{"compound": "vanadium gold arsenide (VAu5As)", "space_group": "P4/mmm", "method": "DFT (r2SCAN)", "remark": "not the ground state", "formation energy [eV per atom]": 0.09}
{"compound": "NaCdI3", "space_group": "R-3", "system": "-1% biaxial strain in the (0001) plane", "method": "hybrid DFT (HSE06)", "calculated direct gap Eg,dir [eV]": 3.421}